Within HSE12s, the (110) surface of NbNi (space group P4/mmm) (13.4 Å film) is found to have a mean density of states in a window of roughly ±0.2 eV centred on E_F of 0.759 states/eV per atom.